{"formula": "antiperovskite InTi₃N", "xc": "r²SCAN", "principal component of the electric field gradient at the titanium site [×10²¹ V/m²]": -9.38, "asymmetry parameter η of the Ti EFG tensor": 0.00, "absolute value of eQV_zz/h at the titanium nucleus [MHz]": 56.0, "highest Ti NQR frequency [MHz]": 12.0, "principal component of the electric field gradient at the indium site [×10²¹ V/m²]": -0.25, "asymmetry parameter η of the In EFG tensor": 0.00}
{"formula": "Mg6HfS8", "sg": "Fm-3m", "xc": "r²SCAN", "principal component of the electric field gradient at the magnesium site [×10²¹ V/m²]": 0.048, "asymmetry parameter η of the Mg EFG tensor": 0.50, "absolute value of eQV_zz/h at the magnesium nucleus [MHz]": 0.232, "highest Mg NQR frequency [MHz]": 0.067, "principal component of the electric field gradient at the hafnium site [×10²¹ V/m²]": 0.00}
{"formula": "tetragonal Al₂CuS₄", "sg": "I-42m", "xc": "r²SCAN", "principal component of the electric field gradient at the copper site [×10²¹ V/m²]": 2.45, "asymmetry parameter η of the Cu EFG tensor": 0.00, "absolute value of eQV_zz/h at the copper nucleus [MHz]": 13.0, "highest Cu NQR frequency [MHz]": 6.52, "principal component of the electric field gradient at the aluminum site [×10²¹ V/m²]": 0.02, "principal component of the electric field gradient at the sulfur site [×10²¹ V/m²]": -4.67}
{"formula": "orthorhombic Al₂AgSr", "sg": "Cmcm", "xc": "r²SCAN", "principal component of the electric field gradient at the strontium site [×10²¹ V/m²]": 5.33, "asymmetry parameter η of the Sr EFG tensor": 0.92, "absolute value of eQV_zz/h at the strontium nucleus [MHz]": 39.3, "highest Sr NQR frequency [MHz]": 6.08, "principal component of the electric field gradient at the silver site [×10²¹ V/m²]": 4.80, "asymmetry parameter η of the Ag EFG tensor": 0.82}
{"formula": "hexagonal ZnLa₅Si₃", "sg": "P-62m", "xc": "r²SCAN", "principal component of the electric field gradient at the zinc site [×10²¹ V/m²]": -6.45, "asymmetry parameter η of the Zn EFG tensor": 0.00, "absolute value of eQV_zz/h at the zinc nucleus [MHz]": 19.0, "highest Zn NQR frequency [MHz]": 5.71}
{"formula": "orthorhombic PdTe₂ (palladium ditelluride)", "sg": "Cmc2₁", "xc": "r2SCAN+rVV10", "principal component of the electric field gradient at the palladium site [×10²¹ V/m²]": 2.32, "asymmetry parameter η of the Pd EFG tensor": 0.02, "absolute value of eQV_zz/h at the palladium nucleus [MHz]": 36.9, "highest Pd NQR frequency [MHz]": 11.1}
{"formula": "triclinic MnAg₂LaCl₈", "sg": "P-1", "xc": "r2SCAN+U+rVV10", "principal component of the electric field gradient at the manganese site [×10²¹ V/m²]": -0.60, "asymmetry parameter η of the Mn EFG tensor": 0.91, "absolute value of eQV_zz/h at the manganese nucleus [MHz]": 4.81, "highest Mn NQR frequency [MHz]": 1.29}
{"formula": "tetragonal Ru₂HoGe₂", "sg": "I4/mmm", "xc": "r²SCAN", "principal component of the electric field gradient at the ruthenium site [×10²¹ V/m²]": 4.54, "asymmetry parameter η of the Ru EFG tensor": 0.00, "absolute value of eQV_zz/h at the ruthenium nucleus [MHz]": 50.5, "highest Ru NQR frequency [MHz]": 15.2, "principal component of the electric field gradient at the germanium site [×10²¹ V/m²]": 6.54, "asymmetry parameter η of the Ge EFG tensor": 0.00}
{"formula": "NaGa(SO4)2", "sg": "C2/m", "xc": "r²SCAN", "principal component of the electric field gradient at the sodium site [×10²¹ V/m²]": -0.97, "asymmetry parameter η of the Na EFG tensor": 0.61, "absolute value of eQV_zz/h at the sodium nucleus [MHz]": 2.44, "highest Na NQR frequency [MHz]": 1.29, "principal component of the electric field gradient at the gallium site [×10²¹ V/m²]": -1.95, "asymmetry parameter η of the Ga EFG tensor": 0.72}
{"formula": "monoclinic Au₂Ca₃Sb₂", "sg": "C2/m", "xc": "r2SCAN+rVV10", "principal component of the electric field gradient at the antimony site [×10²¹ V/m²]": 29.5, "asymmetry parameter η of the Sb EFG tensor": 0.64, "absolute value of eQV_zz/h at the antimony nucleus [MHz]": 387, "highest Sb NQR frequency [MHz]": 109}
{"formula": "trigonal Ho₂CF₂", "sg": "P-3m1", "xc": "r²SCAN", "principal component of the electric field gradient at the carbon site [×10²¹ V/m²]": 0.049, "asymmetry parameter η of the C EFG tensor": 0.00, "principal component of the electric field gradient at the fluorine site [×10²¹ V/m²]": 0.25, "asymmetry parameter η of the F EFG tensor": 0.00}
{"formula": "La6NiSn2", "sg": "Fm-3m", "xc": "r²SCAN", "principal component of the electric field gradient at the lanthanum site [×10²¹ V/m²]": 11.6, "asymmetry parameter η of the La EFG tensor": 0.00, "absolute value of eQV_zz/h at the lanthanum nucleus [MHz]": 57.7, "highest La NQR frequency [MHz]": 12.4, "principal component of the electric field gradient at the nickel site [×10²¹ V/m²]": 0.00, "principal component of the electric field gradient at the tin site [×10²¹ V/m²]": 0.00}